DFT results

| compound | symmetry | system | functional | remark | result |
|---|---|---|---|---|---|
| bixbyite indium oxide | - | v_O-Ti_In pair, In sublattice position coordinated by 6 O atoms, mean separation 2.19 Å, total spin magnetization 1 μB (charge state +2), 0 μB (charge state +1), metastable state of the +1 defect | HISS | a lower state was found; one charge is never the lowest (negative U); the pair isn't bound at some charges; such values missed their lab check | vertical photoionisation energy for electron release from charge state +1 1.21 eV |
| TiN | Fm-3m | V on Ti's site | r²SCAN | not checked against measurements | heat of solution of vanadium (references: bulk V and bulk Ti) 1.31 eV |
| reaction Rh(acac)(CO)2* + H* → Rh(CO)2* + Hacac* on Rh(211) precovered with 11.2 H per nm² | - | 1.78 nm² cell, Hacac: acetylacetone (enol), acac: acetylacetonate | harmonic transition-state theory on RPBE//rev-vdW-DF2 | the barrier may be too low, as DFT didn't follow the whole path; DFT didn't follow the whole path; may be too fast, as any rise to the separated fragments isn't counted | log10 k_fwd (s⁻¹ per site, unit coverages) at 200 °C 10.4; log10 k_fwd (s⁻¹ per site, unit coverages) at 300 °C 10.9; log10 k_fwd (s⁻¹ per site, unit coverages) at 400 °C 11.3 |
| reaction Cu(P(CH3)3)(acac)* → Cu(CH3C(O)CHC(CH2)O)(P(CH3)3)* + H* on Cu(111) | - | acac: acetylacetonate | optB88-vdW//rev-vdW-DF2 | this method puts whole depositions too far uphill | ΔE of reaction with adsorbates at infinite separation 0.43 eV |